{"compound": "SnSiGe2", "space_group": "R3m, rhombohedral", "system": "-0.5% (10-10) biaxial strain", "method": "DFT-PBEsol", "volume [Å³/atom]": 24.6}
{"compound": "Mn2VMoO8", "space_group": "C2/m, monoclinic", "method": "PBE+U", "volume [Å³/atom]": 13.7}
{"compound": "Pb2Ge5Si5", "space_group": "P3m1, trigonal", "method": "PET-OMat-S (machine-learned potential)", "volume [Å³/atom]": 25.1}
{"compound": "SnGe3", "space_group": "P3m1, trigonal", "method": "GFN1-xTB (tight binding)", "volume [Å³/atom]": 26.3}
{"compound": "Pb3Ge2Si", "space_group": "P3m1, trigonal", "system": "pressurized to 1 GPa", "method": "DFT (LDA)", "volume [Å³/atom]": 28.2}
{"compound": "Ta4WC5", "space_group": "I4/m, tetragonal", "system": "under uniaxial strain of +3% in the [001] direction", "method": "PET-OMAD-S (machine-learned potential)", "volume [Å³/atom]": 11.0}
{"compound": "Sc3V3Bi2", "space_group": "Amm2, orthorhombic", "system": "pressurized to 0.5 GPa", "method": "PET-OMat-S (machine-learned potential)", "volume [Å³/atom]": 20.2}
{"compound": "In5GaP6", "space_group": "P-4m2, tetragonal", "method": "DFT-PBEsol", "volume [Å³/atom]": 24.5}
{"compound": "KLaTi2O6", "space_group": "P4/mmm, tetragonal", "method": "DFT-PBEsol", "volume [Å³/atom]": 11.9}
{"compound": "ScInN2", "space_group": "R-3m", "system": "-1% biaxial strain in the (10-10) plane", "method": "DFT-PBEsol", "volume [Å³/atom]": 11.8}
{"compound": "Mg2Zn3Se2Te3", "space_group": "R3m, rhombohedral", "method": "DFT-r2SCAN", "volume [Å³/atom]": 27.8}
{"compound": "MgCd4ZnS6", "space_group": "P3m1", "system": "+1.2% biaxial strain in the (10-10) plane", "method": "PET-MAD-S 1.6 (machine-learned potential)", "volume [Å³/atom]": 24.2}
{"compound": "vacancy-ordered double perovskite rubidium hexabromostannate(IV)", "method": "DFT-r2SCAN", "volume [Å³/atom]": 34.5}
{"compound": "TiSi2GeO8", "space_group": "P-1, triclinic", "system": "pressurized to 8 GPa", "method": "DFT-PBEsol", "volume [Å³/atom]": 8.6}
{"compound": "SnGeSeTe", "space_group": "Pmn21, orthorhombic", "system": "under uniaxial strain of -1% in the [001] direction", "method": "rev-vdW-DF2", "volume [Å³/atom]": 27.7}
{"compound": "MgZnSn2O6", "space_group": "R3, rhombohedral", "method": "DFT-PBEsol", "volume [Å³/atom]": 11.4}